Ag2CuInS4 (space group I-4, tetragonal), (100) face, 11.2-Å-thick slab | GGA-PBEsol | surface energy σ: 0.41 J/m²
Mg2CdHgSe4 (space group Cm), (010) surface, 6.4 Å film | GGA-PBEsol | surface energy σ: 0.41 J/m²